DFT results

| Formula | Symmetry | Functional | Result |
|---|---|---|---|
| HfPdAs | P6̄2m | r2SCAN | unscreened plasma energy of the conduction electrons 2.73 eV; lowest bare plasma energy over all polarisations 2.48 eV; lowest bulk plasmon energy 18.99 eV; fraction of incident sunlight absorbed by an opaque specimen 50 %; fraction of daylight transmitted by a 10-nm-thick film 28 %; width of the hyperbolic region 0.00 eV |
| ordered TiGe₁.₅Si₀.₅ | C222₁ | r2SCAN | unscreened plasma energy of the conduction electrons 5.01 eV; lowest bare plasma energy over all polarisations 4.85 eV; lowest bulk plasmon energy 18.78 eV; fraction of incident sunlight absorbed by an opaque specimen 44 %; fraction of daylight transmitted by a 10-nm-thick film 21 %; width of the hyperbolic region 0.00 eV |
| Cu₂SbSe₃ | C2/m | r2SCAN+rVV10 | unscreened plasma energy of the conduction electrons 2.09 eV; lowest bare plasma energy over all polarisations 1.47 eV; lowest bulk plasmon energy 17.44 eV; fraction of incident sunlight absorbed by an opaque specimen 63 %; fraction of daylight transmitted by a 10-nm-thick film 39 %; width of the hyperbolic region 0.05 eV |
| Sr2Cu3ZnGa4 | P-4m2 | r2SCAN | unscreened plasma energy of the conduction electrons 5.58 eV; lowest bare plasma energy over all polarisations 4.45 eV; lowest bulk plasmon energy 12.57 eV; −ε1/ε2 at 633 nm 1.0; fraction of incident sunlight absorbed by an opaque specimen 29 %; fraction of daylight transmitted by a 10-nm-thick film 32 % |
| BaAgAu₄Sn₂ | R3̄m | r2SCAN | unscreened plasma energy of the conduction electrons 4.26 eV; lowest bare plasma energy over all polarisations 1.29 eV; lowest bulk plasmon energy 10.66 eV; −ε1/ε2 at 633 nm 0.40; fraction of incident sunlight absorbed by an opaque specimen 34 %; fraction of daylight transmitted by a 10-nm-thick film 25 % |
| Ti₆ZnBi | P6̄m2 | r2SCAN | unscreened plasma energy of the conduction electrons 2.22 eV; lowest bare plasma energy over all polarisations 1.81 eV; lowest bulk plasmon energy 16.70 eV; −ε1/ε2 at 633 nm 0.04; fraction of incident sunlight absorbed by an opaque specimen 42 %; fraction of daylight transmitted by a 10-nm-thick film 24 % |
| SrCa₂Zn₂Ga₂ | R3̄m | r2SCAN | unscreened plasma energy of the conduction electrons 2.94 eV; lowest bare plasma energy over all polarisations 2.30 eV; lowest bulk plasmon energy 11.55 eV; −ε1/ε2 at 633 nm 0.31; fraction of incident sunlight absorbed by an opaque specimen 46 %; fraction of daylight transmitted by a 10-nm-thick film 27 % |
| Zr₂Nb₂Au | I4/mmm | r2SCAN | unscreened plasma energy of the conduction electrons 4.40 eV; lowest bare plasma energy over all polarisations 3.62 eV; −ε1/ε2 at 633 nm 0.24; fraction of incident sunlight absorbed by an opaque specimen 36 %; fraction of daylight transmitted by a 10-nm-thick film 19 %; average interband ε₂ between 800 and 2500 nm 52 |
| ZrIrB₄ | Pbam | r2SCAN | unscreened plasma energy of the conduction electrons 3.24 eV; lowest bare plasma energy over all polarisations 3.10 eV; lowest bulk plasmon energy 22.35 eV; fraction of incident sunlight absorbed by an opaque specimen 44 %; fraction of daylight transmitted by a 10-nm-thick film 28 %; width of the hyperbolic region 0.00 eV |
| SrAg | Pnma | r2SCAN | unscreened plasma energy of the conduction electrons 3.13 eV; lowest bare plasma energy over all polarisations 2.64 eV; lowest bulk plasmon energy 4.30 eV; transparency window width above the plasmon energy 0.00 eV; −ε1/ε2 at 633 nm 0.96; fraction of incident sunlight absorbed by an opaque specimen 33 % |
| Sr₂Pd₂ZnGa | Ibam | r2SCAN | unscreened plasma energy of the conduction electrons 3.87 eV; lowest bare plasma energy over all polarisations 1.83 eV; lowest bulk plasmon energy 9.80 eV; −ε1/ε2 at 633 nm 0.55; fraction of incident sunlight absorbed by an opaque specimen 34 %; fraction of daylight transmitted by a 10-nm-thick film 37 % |
| RuPt₂Al₃ | P4/mmm | r2SCAN | unscreened plasma energy of the conduction electrons 5.89 eV; lowest bare plasma energy over all polarisations 4.00 eV; lowest bulk plasmon energy 20.69 eV; −ε1/ε2 at 633 nm 0.37; fraction of incident sunlight absorbed by an opaque specimen 40 %; fraction of daylight transmitted by a 10-nm-thick film 34 % |